Within rev-vdW-DF2, the step ZrF4* + AlI2* → AlFI2* + ZrF3* on ZrAl3(110) (D0_23 structure, Al-terminated) is found to have a breaking Zr-F bond distance at the TS of 3.41 Å, a F–Al distance in the transition state, forming bond of 1.86 Å, a modulus of the imaginary harmonic frequency of the transition structure on a rigid slab of 14 1/cm, a net QTAIM charge on the adsorbate in the transition state of -1.38 e and a ZPVE correction to the forward barrier height of -0.01 eV.